Calculations on Pt_Si in c-silicon (charge +1, spin 1/2, about C3v symmetry, nucleus: Si with 3 Si at 2.35 to 2.36 Å and 1 Pt at 2.37 Å, with the most spin) with HSE (remark: the isotropic part lacks core polarization) yield a ²⁹Si principal hyperfine coupling constant (smallest in magnitude) of -52.2 MHz, a ²⁹Si hyperfine parameter A2 (principal values ordered by magnitude) of -52.2 MHz and a ²⁹Si principal hyperfine coupling constant of largest magnitude of -139 MHz. Calculations on Cu_Si in low quartz (silicon dioxide) (charge -1, spin 1, about C2 symmetry, nucleus: Si with 4 O at 1.60 to 1.62 Å, 5.91 Å from the atom with the most spin, mean of 2 alike) with HSE (remark: the isotropic part lacks core polarization) yield a ²⁹Si principal hyperfine coupling constant (smallest in magnitude) of -0.49 MHz, a ²⁹Si hyperfine parameter A2 (principal values ordered by magnitude) of -0.53 MHz and a ²⁹Si principal hyperfine coupling constant of largest magnitude of -0.95 MHz.